Computed values

Formula	Space group	System	Theory	Remark	EA [eV]
In3Al2NP4(010) surface	#8	5.9 Å thick layer	DFT-PBEsol	-	4.6
BaMgAsF(100) surface	#129	13.1 Å thick layer	DFT-PBEsol	-	2.4
Cd2HgSeTe2(010) surface	#8	6.8 Å thick layer	DFT (r2SCAN)	-	3.9
KLi2Sb(010) surface	#59	14.0 Å thick layer	hybrid DFT (HSE06)	-	1.8
InAlPSb(010) surface	#9	4.2 Å thick layer	DFT (r2SCAN)	-	3.6
Mo3S2Se4	-	neutral sulfur vacancy (site 1 of 2) in a sheet, 27-atom supercell	HISS	doubtful	4.1
Ca4ZnO5	I4	(100) surface, 11.0 Å film	hybrid DFT (HSE06)	-	1.2
Cd3ZnSTe3(11-20) surface	#160	4.4 Å thick layer	DFT (LDA)	-	3.5